DFT results

- MoNbW in Fmm2, (010) surface plane, 6.7 Å thin film: LDA mean nearest-neighbor separation 2.696 Å, film thickness measured between the outermost atomic centers 4.590 Å, minimum atomic pair distance r_min 2.665 Å
- ceria in I4₁/amd, (100) surface plane, 4.2 Å thin film: LDA mean nearest-neighbor separation 2.116 Å, film thickness measured between the outermost atomic centers 2.167 Å, minimum atomic pair distance r_min 2.066 Å